Pt2Pd4B (space group Fddd) / HSE06 / near-Fermi-level density of states (DOS, window half-width ≈ 0.4 eV) 0.599 states/eV per atom
HfRuPdGa (space group I-4m2), neutral H interstitial, 32-atom cell, from the pure elements / HSE06 (remark: doubtful: it includes the strain energy of another functional's geometry) / defect formation enthalpy ΔH$_{f}$ 0.3 eV
W$_{3}$TaS$_{2}$Se$_{6}$ (space group P$\bar{6}$m2), Sb$_{Se}$ center (site 2 of 3), 4.17% Sb / GFN1-xTB (tight binding) / near-Fermi-level density of states (DOS, window half-width ≈ 0.4 eV) 0.391 states/eV per atom
SrAgCrTe3 (space group P21/m), (010) surface, 6.3 Å film / r²SCAN / maximum atom-resolved spin moment 3.597 μB
(100) SnNi$_{6}$TeSe surface (space group I4mm), 5.6 Å film / LDA (remark: doubtful: the cells may differ in a second way, such as a distortion that only some of them made, so their differences needn't come from the stated change) / near-Fermi-level density of states (DOS, window half-width ≈ 0.2 eV) 0.789 states/eV per atom
chalcopyrite InCuSe$_{2}$ (space group I$\bar{4}$2d) / LDA / B$_{0}$ 68 GPa [expt.: bulk modulus 53.6 GPa (chalcopyrite)]
Cu$_{2}$Ag$_{5}$ (space group C2/m) / HSE12s / near-Fermi-level density of states (DOS, window half-width ≈ 0.4 eV) 0.239 states/eV per atom
(001) KGeTe$_{3}$ surface (space group P$\bar{1}$), 19.6 Å film / LDA / conduction band minimum below the vacuum level 3.7 eV
(010) AlIn$_{2}$As$_{3}$ surface (space group Imm2), 18.9 Å film / LAK (remark: doubtful: it includes the strain energy of another functional's geometry) / surface energy 0.6 J/m²
Ba2Pt6GaAs (space group R-3m), (11-20) surface, 6.7 Å film / r²SCAN+SOC / theoretical band gap E$_{g}$ 0.0 eV
V2WB6 (space group P6/mmm) / WC / near-Fermi-level density of states (DOS, window half-width ≈ 0.4 eV) 0.456 states/eV per atom
BaSrAgSb (space group F-43m), neutral Ag-on-Sr antisite, 32-atom cell / HSE06 / theoretical E$_{gap}$ (HOMO-LUMO) 0.000 eV